{"compound": "monoclinic V2O5 (001) grown on zircon-type CaCrO4 (100)", "method": "r2SCAN+rVV10 with HSE06 band edges", "valence offset (film less substrate) [eV]": -1.59, "conduction offset (film less substrate) [eV]": -2.32}
{"compound": "cubic CsF (100) grown on orthorhombic BaCeO3 (010)", "method": "r2SCAN+rVV10 with HSE06 band edges", "valence offset (film less substrate) [eV]": -2.64, "conduction offset (film less substrate) [eV]": 0.807}
{"compound": "scheelite-type CaZnF4 (112) grown on tetragonal TeO2 (110)", "method": "r2SCAN+rVV10 with HSE06 band edges", "valence offset (film less substrate) [eV]": -2.77, "conduction offset (film less substrate) [eV]": 0.926}
{"compound": "rock-salt MgO (100) grown on orthorhombic ZnSb (001)", "method": "r2SCAN+rVV10 with HSE06 band edges", "valence offset (film less substrate) [eV]": -2.17, "conduction offset (film less substrate) [eV]": 3.86}
{"compound": "Fm-3m SrCl2(111) on Fm-3m HfO2(110), fit 3", "method": "r2SCAN+rVV10 with HSE06 band edges", "valence offset (film less substrate) [eV]": -0.0765, "conduction offset (film less substrate) [eV]": 1.14}
{"compound": "hexagonal MgTe (10-10) grown on rhombohedral TlSbTe2 (0001)", "method": "r2SCAN+rVV10 with HSE06 band edges", "valence offset (film less substrate) [eV]": -1.19, "conduction offset (film less substrate) [eV]": 1.81}
{"compound": "cubic CaSe (100) grown on zinc-blende AlSb (110)", "method": "r2SCAN+rVV10 with HSE06 band edges", "valence offset (film less substrate) [eV]": -1.19, "conduction offset (film less substrate) [eV]": 0.105}
{"compound": "R-3 ZnPdF6(01-12) on 4H SiC(11-20)", "method": "r2SCAN+rVV10 with HSE06 band edges", "valence offset (film less substrate) [eV]": -1.72, "conduction offset (film less substrate) [eV]": -0.964}